Calculated properties

PBEsol ΔSCF on r2SCAN+rVV10 geometries run on amorphous HfO₂ with 6.7 OH groups/nm², N atom (bonded to 3 C, and to Hf of the surface) of intact adsorbed NMe3, coverage = 0.84/nm2 (remark: its lab check passed, but had no case like this; one small patch, and a learned potential made the glass) finished: core-level N 1s binding energy (from the vacuum level of the adsorbate-free surface, calibrated to one measured line) = 404.73 eV